| Formula | System | Method | Remark | Length of the new Si-S bond in the product [Å] |
|---|---|---|---|---|
| amorphous SiO2 with 4.1 OH per nm² | reaction OH* + EtSH → SEt* + H2O (EtSH = ethanethiol), 1.45 nm² cell | r2SCAN+rVV10 | one patch of a glass that a learned potential made; the slab has a lower form | 2.12 |